Computed values

r2SCAN run on surface-fluorinated monoclinic HfO2(-111) (F areal density 18.3 nm⁻²), recoil ejection of HfF from the surface, collective outward-normal kick to HfF including bridging ligands, 3 Hf-O, 3 Hf-F and 1 F-Hf surface bonds, Hf 2.23 Å below the highest atom, 1.31 nm² cell, 0 K finished: avg. Bader charge (bonded F neighbors, pre-kick) = -0.76 e, avg. Bader charge (bonded Hf neighbors, pre-kick) = 2.74 e, avg. Bader charge (bonded O neighbors, pre-kick) = -1.27 e